Calculated properties

Calculations on Sc₆Pd₅Zn in #65 with DFT (r2SCAN) yield a CIE 1976 lightness of 71, a color coordinate a* of 6, a colour coordinate b* of 25 and a C* of 26. Calculations on Ho₂Fe₂O₇ in #227 with r2SCAN+U yield a CIE 1976 lightness of 47, a color coordinate a* of 3, a colour coordinate b* of -17 and a C* of 18. With DFT (r2SCAN), we obtain for YMgRu in P21/c a CIE 1976 lightness of 80, a color coordinate a* of 1, a colour coordinate b* of 0.00 and a C* of 1. With DFT (r2SCAN), we obtain for Zn3Al12Ge in P4/mmm a CIE 1976 lightness of 95, a color coordinate a* of -1, a colour coordinate b* of -1 and a C* of 1.